Computed values

hybrid DFT (HSE06) gives the Lu-C pair (LuHf–CO) in monoclinic hafnium oxide (P2_1/c) (charge +2, spin 1/2, on the O site with 3 Hf at a mean 2.08 Å, about C1 symmetry, nucleus: Hf with 6 O at 2.06 to 2.22 Å and 1 C at 2.30 Å, 2.3 Å from the atom with the most spin) (remark: the isotropic part lacks core polarization) a ¹⁷⁷Hf principal hyperfine coupling constant (smallest in magnitude) of 24.5 MHz, an intermediate-magnitude principal value of the ¹⁷⁷Hf hyperfine tensor of 30.0 MHz and a principal component of A(¹⁷⁷Hf) with the largest absolute value of 62.4 MHz.

rev-vdW-DF2 predicts that SiH2CH3 adsorbed on Si-terminated MnP-type RhSi(011) (axes b < a < c) precovered with 8.8 CH3 per nm² (slab cell with a surface area of 1.58 nm²) (remark: the layer rearranges into a lower form than its reference; the search may have missed a lower arrangement of the layer) has a nearest surface Rh distance from adsorbate Si of 2.40 Å, a minimum Si-Si bond length between adsorbate and surface of 2.87 Å, a nearest surface Rh distance from adsorbate H of 1.69 Å, a C-H bond length of the adsorbed species of 1.10 Å, a C-Si bond length of the adsorbed species of 1.90 Å and a length of the longest Si-H bond within the adsorbed species of 1.67 Å.

DFT (r2SCAN) predicts that Cu on the Ni site at the (011) twin boundary in MnP-type NiSi (3.01 at/nm² of solute) has a minimum Cu–Si separation of 2.37 Å, a minimum Cu–Ni separation of 2.57 Å, a net Bader charge of the Cu solute atom of -0.11 e and a solute-induced expansion normal to the boundary (relative to the clean boundary) of 0.08 Å.

RPBE predicts that Cl diffusion along the coincidence interface of Mo(110) with Si-terminated 3C-SiC(111) (near-coincidence 6:5 cell, rotated through 19.5°, SiC layer under 2.3% and 0.2% in-plane strain) (remark: the same calculation in r2SCAN missed its lab check; an idealized interface) has a Q along [-111] (formation + migration) of 2.28 eV and a Q along [1-12] (formation + migration) of 2.72 eV.

LAK + Landauer transport gives Ni at the Σ5 (210)[001] symmetric tilt grain boundary in bcc Mo (substituting for Mo, 1.13 solute atoms per nm²) (remark: the same calculation in r2SCAN missed its lab check on pure metals' clean boundaries; may not be converged) an increase in resistance-area product over the clean boundary of -0.030 fΩ m², an area-normalized resistance of 0.961 fΩ m², a mean electron reflectivity of 52.9 % and a ballistic Landauer conductance per unit area of 0.5498 ×10¹⁵ S/m².

hybrid DFT (HSE06) gives the N-F pair (NO–FO) in theta-alumina (C2/m) (charge -1, spin 1/2, on the O site with 3 Al at a mean 1.83 Å and the O site with 4 Al at a mean 1.93 Å, about C1 symmetry, nucleus: Al with 3 O at 1.77 to 1.80 Å and 1 F at 1.82 Å, with the most spin) (remark: this charge is never the stable one) an e²qQ/h of ²⁷Al of 8.88 MHz, an electric field gradient asymmetry parameter of 0.59, a local spin population from Voronoi analysis of 0.275 electrons, an integrated s spin density inside the atomic PAW sphere of 0.051 electrons, a PAW-sphere p spin population of the atom of 0.053 electrons and a d-orbital spin population in the atom's PAW sphere of 0.018 electrons.

optB88-vdW//rev-vdW-DF2 predicts that the reaction SiHCl3* → SiCl3* + H* on Si-terminated NbSi2(10-12) precovered with 5.2 I per nm² (1.53 nm² cell) (remark: the same calculation in rev-vdW-DF2 missed its lab check on clean surfaces' barriers) has an apparent activation energy relative to the gas-phase reactant of 0.30 eV.

HISS predicts that Bi on B's site in cubic BAs (F-43m) (net spin 0 μB at charge +2 and 1 μB at charge +1) (remark: such values missed their lab check) has a reorganization energy in charge state +2, from the optimized geometry of charge state +1 of 0.09 eV, a S (q = +2, from the q = +1 geometry) of 2.7, an effective phonon energy ħΩ in charge state +2, along the +2/+1 configuration coordinate of 35 meV, a reorganization energy in charge state +1, from the optimized geometry of charge state +2 of 0.09 eV, a S (q = +1, from the q = +2 geometry) of 2.8 and an effective phonon energy ħΩ in charge state +1, along the +2/+1 configuration coordinate of 33 meV.

hybrid DFT (HSE06) predicts that Hg on Si's site in β-Si3N4 (P63/m) (charge -3, spin 1/2, about Cs symmetry, nucleus: Si with 4 N at 1.65 to 1.77 Å, 2.9 Å from the atom with the most spin, mean of 2 alike) (remark: this charge is never the stable one; the isotropic part lacks core polarization) has a ²⁹Si principal hyperfine coupling constant (smallest in magnitude) of 3.66 MHz, a ²⁹Si hyperfine parameter A2 (principal values ordered by magnitude) of 4.83 MHz and a ²⁹Si principal hyperfine coupling constant of largest magnitude of 5.53 MHz.

optB86b-vdW on r2SCAN geometries gives Fe migration by the vacancy mechanism in Nb4N3 (I4/mmm) (on Nb's site, paired with a vacancy of Nb) (remark: not checked against measurements) an Eb(solute–vacancy), with Eb > 0 for attraction of 0.03 eV.

ωB97M-V/C-PCM//B3LYP-D4 gives H3PO4-mediated hydrolytic scission of the Si–O bond in aqueous SiF3-OTi(OH)3 (a molecular model of titanium silicate) (with 3 extra explicit water molecules and 1 M etchant, via an associative route) (remark: this method missed its lab check; the change with temperature is unreliable; the metal has fewer neighbors than in many solids, so may react far more easily than its film; the metal may hold too few waters; forms with a further bridge, which can be much lower, were left out) a per-bond log10 TST rate (rate in s⁻¹) for 1 M etchant at T = 80 °C of 3.3 and a per-bond log10 TST rate (rate in s⁻¹) for 1 M etchant at T = 160 °C of 3.8.

r2SCAN with a full core hole predicts that an O atom (neighbours Ga at 1.83 Å (which has 4 O), Zn at 2.03 Å (4 O), In at 2.10 Å (6 O)) in amorphous In-Ga-Zn oxide (In:Ga:Zn = 1:3:6) (defect-free, quenched sample 7, 1 eV broadening, energy scale calibrated to ZnO's measured peak) (remark: such values missed their lab check; a learned potential made the glass) has an O K-edge absorption threshold (taken at a cross-section of 0.25 Mb) of 532.13 eV, a center of mass of the O K-edge XAS spectrum between 528 and 548 eV of 538.32 eV, an energy position of peak 1 of 3 in the O K-edge X-ray absorption near-edge structure of 534.4 eV, an O K-edge photoabsorption peak location (no. 2 of 3) of 537.8 eV and an O K-edge absorption peak energy (3rd of 3 peaks) of 545.4 eV.